Calculated properties

With rev-vdW-DF2, we obtain for CH₃O on the (0001) surface of ruthenium a Bader charge on the adsorbate (net) of -0.46 e, an adsorption-induced work function change at a coverage of one adsorbate per 1.02 nm² of -0.60 eV and a highest harmonic wavenumber of the adsorbate of 3017 1/cm. With rev-vdW-DF2, we obtain for MoI adsorbed on Mo(110) precovered with 6.2 O per nm² (1.12 nm² cell) a Bader charge on the adsorbate (net) of -0.17 e, a change in work function due to adsorption of -0.49 eV and a highest harmonic wavenumber of the adsorbate of 228 1/cm.